Calculated properties

Within HSE06 hybrid DFT, a Zn atom (bonded to 4 O at 1.91 to 2.15 Å; 2.1 Å from the defect's centre; 0.1 Å into the amorphous Al2O3 from the interface) at an O vacancy (charge +2; 1.0 Å into the amorphous InGaZn4O7 from the interface) in a stack of a-Al2O3/a-InGaZn4O7 stack (remark: one small model of the interface; includes a wider rearrangement of the stack) is found to have a zinc partial atomic charge (IAO scheme, ground state) of 1.53 e.
Within DFT (PBEsol), Mn substituting for Ru at the Σ9 (221)[1-10] symmetric tilt grain boundary in CsCl-type RuAl (1.25 solute atoms per nm²) is found to have a Mn solute magnetic moment of 3.05 μB.
The band of the bend of OH bonded to two Hf (the highest in wavenumber of 3 such; one mode per cell) at the reacting site before the step O-H* + O-HfCl3* → (O)2HfCl2* + HCl (earlier: HfCl4 binds at O-H and loses Cl as HCl) on hydroxylated monoclinic HfO2(-111), with 2.3 terminal OH and 2.3 bridging OH per nm² (1.3 nm² cell) was studied in DFT (PBEsol) (remark: not checked against measurements), where its IR intensity per cell from the dynamic dipole normal to the surface equals 0.4 km/mol.
the cleavage of the Si–Ge bond by aqueous OH⁻ in the Si(OH)3-Ge(GeH3)3 cluster model of SiGe (3 additional explicit H₂O, etchant at 1 mol L⁻¹, associative reaction path) was studied in r2SCAN-D4/SMD//B3LYP-D4 (remark: this method missed its lab check; ωB97M-V's barriers for Ge and SiGe are far above those from measured etch rates), where its effective activation Gibbs energy at 25 °C (maximum rise above the lowest preceding minimum, reactants included) equals 55.9 kJ/mol and its base-10 logarithm of the per-bond Eyring rate in s⁻¹ at 25 °C and an etchant concentration of 1 mol L⁻¹ equals 3.0.
Within TASK on r2SCAN geometries, Li-doped ZnTe (F-43m, 6.25% of Zn sites substituted, 1.1×10²¹ cm⁻³) (periodically repeated neutral impurity, at the pure host's r2SCAN+rVV10 lattice constants, SOC not included) (remark: not checked against measurements) is found to have a scattering potential of the dopant for valence band holes (product of cell volume and r.m.s. matrix element, wave vector change 0.73 Å⁻¹, 0.23 eV from the band edge) of 37 eV Å³.
Within r2SCAN+rVV10, one H2 molecule in vitreous La2Si2O7 (min.-energy site, 1 cell, d(center–nearest atom) = 2.95 Å in pristine glass, min. contact d(H···O) = 2.68 Å) (remark: not checked against measurements; a learned potential made the glass) is found to have an E_sol (vs. free gas, < 0 if bound) of -0.24 eV and a zero-point correction to the dissolution energy of 0.09 eV.
Within r2SCAN meta-GGA, a Ga atom (with a share of the trapped electrons; neighbours O at 1.87, 1.89, 1.96 and 1.98 Å; nearest metal In at 2.71 Å; 1.7 Å from the defect) at an O vacancy (charge 0; the missing O was bonded to 1 In and 2 Ga; nearest metals Ga at 1.7 Å, In at 1.8 Å, Ga at 2.4 Å, Ga at 3.4 Å and Ga at 3.4 Å) in amorphous In-Ga mixed oxide with a molar In-to-Ga ratio of 1:2 (remark: not checked against measurements; a learned potential made the glass; it may ionize in a larger cell; with the core hole its sign may differ) is found to have an initial-state Ga 1s binding energy relative to the average for gallium in the defect-free film of -0.39 eV and a change in the atom's initial-state Ga 1s binding energy on introducing the defect of 0.07 eV.
Within r2SCAN on HSE06 geometries, Ge on Y's site next to Zr on Y's site in cubic Y2O3 (Ia-3) (charge +1, spin 1/2, on the Y site with 6 O at a mean 2.28 Å and the Y site with 6 O at a mean 2.28 Å, about C1 symmetry, nucleus: Zr with 6 O at 2.00 to 2.21 Å, part of the defect, 3.87 Å from the atom with the most spin) (remark: this charge is never the stable one) is found to have an e²qQ/h (⁹¹Zr) of -42.7 MHz and a spin density integrated over the atom's Voronoi cell of 0.006 electrons.
Within r2SCAN meta-GGA, Zr interstitial in a-Cu50Zr50 (initial guess: largest voids, structure relaxed, mean across sites) (remark: not checked against measurements; a learned potential made the glass) is found to have an E_sol (ref. bulk Zr) of 0.74 eV and an E_sol(TS) of the lowest-barrier hop, ref. bulk Zr of 1.98 eV.
the surface reaction Al(CH3)2Cl(a) → Al(CH3)Cl(a) + CH3(a) on Al-terminated θ-CuAl2(001) in the presence of preadsorbed Cl (8.2 atoms nm⁻²) (in-plane cell area 1.46 nm²) was studied in RPBE//rev-vdW-DF2 (remark: the surface itself rearranges; the layer rearranges into a higher form than its reference, and a lower one may exist; only an estimate, as no saddle converged; it binds differently on the clean surface), where its transition-state energy relative to that on the clean surface, both referenced to the gas phase equals 3.66 eV.
Within HSE06 ΔSCF on r2SCAN+rVV10 geometries, an As atom (bonded to 3 H, and to Al of the surface) of intact adsorbed AsH3 on F-terminated amorphous Al2O3 (7.2 F nm⁻²) (adsorbate coverage of 0.90 per nm²) (remark: not checked against measurements; one small patch, and a learned potential made the glass; the surface is metastable, as it has a lower form) is found to have an EB(As 3d5/2) − EB(As 3d5/2 of As bonded to 3 H in gas-phase AsH3) of 1.19 eV.
Within rev-vdW-DF2, Ta(CH3)3Cl2 on N(CH3)2-covered, Si-terminated TaSi2(10-12) (N(CH3)2 coverage 3.9 nm⁻²) (in-plane cell area 1.53 nm²) is found to have a total net Bader charge summed over the adsorbate atoms of -0.08 e, an adsorption-induced work function change of 0.24 eV and a largest harmonic frequency of the adsorbed species of 3035 1/cm.
tetragonal (P42/nmc) Hf0.5Zr0.5O2 with La on 6.25% of the cation sites, Gd on 6.25% of the cation sites and compensating vacancies on 3.12% of the O sites (stress-free, one quasi-random Hf14Zr14La2Gd2O62 cell) was studied in r2SCAN+rVV10 (remark: this method missed its lab check), where its ΔE relative to the polar Pca2_1 phase equals -18.4 meV per formula unit.
Within r2SCAN+rVV10, an O atom (in C2H3O2; bonded to C, and to Al of the surface) of reacted acetic acid (split into C2H3O2 (on Al) and H (on O)) on AlN(0001), with OH on three in four of the top Al atoms and H2O on the rest (coverage 1.00 per nm²) (remark: the slab has an unscreened polarization field; the surface is metastable, as it has a lower form; other products may be lower) is found to have a length of the O–C bond of 1.29 Å, an adsorbate–substrate bond distance d(O–Al) of 1.77 Å and a z coordinate relative to the highest non-hydrogen atom of the slab without adsorbate of 0.0 Å.
A C_O-Mg_Zr pair in monoclinic zirconium dioxide (charge 0, spin 1, on the O site with 3 Zr at a mean 2.09 Å, about C1 symmetry, nucleus: Zr with 6 O at 2.04 to 2.32 Å and 1 C at 2.52 Å, 2.52 Å from the atom with the most spin) was studied in DD-PBE0 on HSE06 geometries, where its spin density integrated over the atom's Voronoi cell equals 0.096 electrons.
Within r2SCAN on HSE06 geometries, a B_Si-Cl_C pair in 4H-silicon carbide (4H polytype, charge -1, spin 1/2, on the hexagonal site of C and the quasi-cubic site of Si, about C1 symmetry, nucleus: Si with 4 C at 1.88 to 1.89 Å, 2.68 Å from the atom with the most spin) is found to have a spin density integrated over the atom's Voronoi cell of 0.058 electrons.
Within rev-vdW-DF2, the reaction Si2H6* → 2 SiH3* on Co/Si-terminated CoSi(100) precovered with 3.2 Me-amd per nm² (1.56 nm² cell, Me-amd: N,N'-dimethylacetamidinate) (remark: this method missed its lab check on clean surfaces' barriers; it may split as it lands; the layer has a lower arrangement that the search missed; the saddle has no imaginary mode on a rigid slab) is found to have an activation energy (Ea) relative to the adsorbed reactant state of 0.31 eV.
Within r2SCAN + transition-state theory with a kT/h prefactor, a Si dangling bond (backed by two O and one Si) near the interface of SiO2 on Si(110) (1.4 Å into the amorphous SiO2 from interface 1, total charge 0, reaction: Si-H + NH3 → Si-NH2 + H2) (remark: one path at one site in one model; an end point may not be fully relaxed; more than one step, with one saddle converged; not checked against measurements) is found to have a log10 kr (s⁻¹, ZPE-corrected, T = 125 °C) of -14.0 and a log10 kr (s⁻¹, ZPE-corrected, T = 400 °C) of -2.7.
Si-Br bond cleavage in Si(SiH3)3-Br (cluster model of halogen-etched Si) by aqueous OH⁻ (1 M etchant, +2 explicit H2O, direct reaction, no adduct formed) was studied in ωB97M-V/SMD//B3LYP-D4 (remark: this method missed its lab check; rough, as its top isn't a saddle), where its ΔG‡ component at 25 °C from the electronic energy in vacuum equals -95.4 kJ/mol, its continuum solvation correction ΔΔG_solv to the free-energy barrier at 25 °C equals 68.6 kJ/mol, its zero-point correction to the Gibbs free energy barrier at 25 °C equals 8.1 kJ/mol, its ΔH‡_thermal (25 °C, excl. ZPE) equals 0.0 kJ/mol and its −TΔ‡S (25 °C) equals 51.0 kJ/mol.
Within r2SCAN with semicore states, an O atom (bonded to 4 In at 2.05 to 2.20 Å) in amorphous In-Zn oxide (In:Zn = 5:1) (defect-free, quenched sample 5) (remark: such values missed their lab check; a learned potential made the glass) is found to have a C_Q (e²qQ/h) of ¹⁷O of 2.81 MHz.
Within LAK on r2SCAN geometries, an O atom (neighbours Zn at 1.90 Å (which has 4 O), Zn at 1.96 Å (3 O), In at 2.05 Å (6 O), Zn at 2.29 Å (4 O); 2.52 Å from the defect) at an O vacancy with one H 2.3 Å away (charge -1; as H on metal; the missing O was bonded to 1 In and 3 Zn; the metals nearest to the vacant site are In at 1.9 Å, Zn at 2.0 Å, Zn at 2.2 Å, Zn at 2.2 Å and In at 3.0 Å) in amorphous In-Zn mixed oxide with a molar In-to-Zn ratio of 1:1 (remark: such values missed their lab check; a learned potential made the glass; it may ionize in a larger cell; metals trap two of the electrons, and in HSE06 such forms are almost never as stable as charge +1) is found to have a C_Q (e²qQ/h) of ¹⁷O of 1.77 MHz and an electric-field-gradient (EFG) asymmetry η of 0.54.
Within HSE06 on r2SCAN geometries, an O atom (bonded to 1 In and 2 Ga; 3.01 Å from the defect) (the higher in coupling of 2 such) at interstitial H (charge -1; as H on metal; nearest metals Ga at 1.5 Å, In at 2.5 Å, Ga at 2.8 Å, Ga at 2.9 Å and Ga at 3.2 Å) in amorphous In-Ga mixed oxide with a molar In-to-Ga ratio of 1:5 (remark: such values missed their lab check; a learned potential made the glass; usually not the lowest form at this charge) is found to have a C_Q (e²qQ/h) of ¹⁷O of 5.72 MHz.
Within HSE06 hybrid DFT, indium vacancy near the Al2O3/In0.5Ga0.5As(110) interface (in In0.5Ga0.5As, 7.0 Å off interface 2, lower face (110) of In0.5Ga0.5As against Al2O3, bonded to 4 As) (remark: one site in one model; a metastable level; this method missed its lab check; includes rebonding) is found to have a vertical charge transition level above the In0.5Ga0.5As VBM (charge -2 → -1) of 0.07 eV, a reorganization energy in the final charge state, q = -2 → -1 of 0.35 eV and a mass-weighted distortion ΔQ (-1/-2) of 19.5 amu^½ Å.
Within r2SCAN-D4/SMD//B3LYP-D4 with no outer waters, the aqueous equilibrium [TaO(OH)4(H2O)]⁻ + C3H6O3 ⇌ [Ta(C3H4O3)(OH)4]⁻ + 2 H2O (ligand, in any protonation state: L-lactate) (remark: not checked against measurements, and ωB97M-V/SMD's mean absolute error on binding constants is 9.3 log units) is found to have a log Keq at 25 °C of 12.3.
AbC BaC-stacked SnSSe on SnSe2, with SnSSe ordered Se-Sn-S from the bottom (anion positions in capital letters, lowest plane first, strained to remove the lattice mismatch) was studied in rev-vdW-DF2 (remark: not checked against measurements; sensitive to the choice of valence shells), where its stacking energy with respect to AbC AcB equals 7.41 meV per unit cell and its spacing of the atomic planes bounding the van der Waals gap equals 2.960 Å.
The band of the skeletal bend at CH bonded to two C and Rh (mixed with the antisymmetric Rh-C stretch of CH bonded to two C and Rh; Rh-C stretch of CH bonded to two C and Rh; the 3rd highest in wavenumber of 3 such; one mode per cell) at the reacting site after the step RuCp2 → Ru(C5H5)* + C5H5* on bare Rh(111) (1.0 nm² cell) was studied in rev-vdW-DF2 (remark: such values missed their lab check in r2SCAN+rVV10; the product may have lower forms), where its harmonic vibrational wavenumber ν̃ equals 390 1/cm.
Rh segregant at the N-terminated Cu(111)/TiN(111) coincidence interface (1 solute per 0.66 nm², 4:3 surface unit cell match, twist angle 30°, TiN strain -2.4% and -2.4%) was studied in DFT (PBEsol) (remark: the same calculation in r2SCAN missed its lab check; an idealized interface, with no sites tried inside the TiN), where its Rice-Wang strengthening energy per solute atom (positive = strengthening, negative = embrittling), solute remaining on the TiN surface equals 0.73 eV.
β-Si3N4(10-10) terminated by 4.5 NH2 and 4.5 NH per nm², after substitution of 0.8 NH2 per nm² by Br (surface area of 1.32 nm² per cell) was studied in rev-vdW-DF2//r2SCAN+rVV10, where its ΔV_vac relative to the unmodified surface, referenced to the bulk-like potential in the slab interior equals 0.38 eV.
Within r2SCAN+rVV10, the ligand transfer F* + CCl4 → Cl* + CFCl3, which hands Cl to the added Al atom (originally bonded to 5 F) on α-AlF3(01-12) carrying one AlF3 adspecies (surface area of 1.92 nm² per cell) (remark: this method missed its lab check on barriers; a higher saddle may lie on the way; includes a rearrangement after desorption; the barrier may be largely the molecule's release from another site; the products lie above the transition state) is found to have an overall activation barrier including product desorption (maximum energy increase from any state to a subsequent one) of 1.38 eV.
Within DFT (PBEsol), the band of the C-H stretch of CH bonded to two C and O (one mode per cell) at the reacting site after the step O-SiMe3* + AlMe2(OiPr) → O-AlMe(OiPr)* + SiMe4 (earlier: SiMe3(NMe2) binds at O-H and loses NMe2 as HNMe2) on (101)-oriented alpha-cristobalite SiO2 with 4.9 Q3 Si-OH surface sites per nm² (in-plane cell area of 1.6 nm²) (remark: such values missed their lab check in r2SCAN+rVV10; the product may have lower forms) is found to have a harmonic vibrational wavenumber ν̃ of 2887 1/cm.
a free-standing (0001) film of 10 cation layers cut from wurtzite (P63mc) ZnO (2×2 cell, with 2 × (OH⁻ added on the positive face and H⁺ added on the negative face) per 36 Å² cell) was studied in LDA on r2SCAN+rVV10 geometries (remark: not checked against measurements), where its surface formation energy (mean of both faces, relative to the crystal and free H2O at 0 K) equals 0.49 J m-2, its E − E(bulk P63mc wurtzite + free H2O) at 0 K equals 55.6 meV per cation and its energy of reaction of the pristine film with H2O, per charge pair formed on its faces (negative if exothermic) equals -3.096 eV.
Interstitial He atom at a prismatic edge dislocation with b = 1/3⟨11-20⟩ in cobalt (Co) (P6_3/mmc) (b = 1/3⟨11-20⟩, line direction [0001], slip plane (1-100), one defect per 8.2 Å of dislocation line) was studied in RPBE (remark: an electronic state is unsure), where its Löwdin partial charge of He in bulk material equals 0.12 e.